Calculated properties

benzaldehyde adsorbed on bare Mo(110), coverage 0.89 × 10¹⁴ cm⁻², molecular state | r2SCAN+rVV10 | d_min(C_ads-Mo_surf): 2.17 Å | d_min(O_ads-Mo_surf): 1.99 Å | largest change in carbon-oxygen bond length on adsorption: 0.150 Å | largest Δr(C–C) upon adsorption: 0.064 Å | largest change in carbon-hydrogen bond length on adsorption: 0.019 Å